Simulation summary

BaTiAs2O8 (C2/m), Si substituting for As, 1/8 substitution; DFT (PBEsol) (remark: doubtful: two programs disagree under PBEsol); substitution energy E_sub -2.41 eV
SrMg2Sn2 intermetallic (Cmme), Pb substituting for Sn (4-fold site), 1/12 substitution; DFT (PBEsol); substitution energy E_sub 0.25 eV